- interstitial C at the (131) twin boundary of C54-TiSi2, 1.37 nm⁻² solute, setting a < b < c: RPBE (remark: not checked against measurements) segregation energy at the most favourable site relative to the corresponding bulk TiSi2 site, negative if bound -1.25 eV